Calculated properties

| Formula | Symmetry | System | Theory | Result |
|---|---|---|---|---|
| Hf2ON2 | Cmc21 | - | HSE06 | net magnetic moment 0.00 μB per atom |
| TaNiSn(110) surface | F-43m, no. 216 | spin-unpolarized | r²SCAN | surface energy 1.46 J/m² |